Task: estimate the r2SCAN result for Sc2CO [I41/amd].
Answer: crystal density 4.12 g/cm³, energy relative to competing phases -78 meV atom⁻¹, cohesive energy of the solid 6.77 eV per atom and DOS at the Fermi level 0.03 per eV per atom